Q: What does r²SCAN give for barium strontium oxide (BaSrO<sub>4</sub>) (Pmmn) (2/2 superlattice)?
A: The mean distance from Sr to its 10 nearest neighbours is 2.630 Å.